Simulation summary

According to HSE06, BaSr3Sn4O12 (P4/mmm) has a theoretical Eg (direct) of 3.704 eV.
At the r²SCAN level, Zr3Pt2LiZn3 (P-62m) shows an electronic density of states near the Fermi level (within about 0.2 eV) of 0.515 states/eV per atom.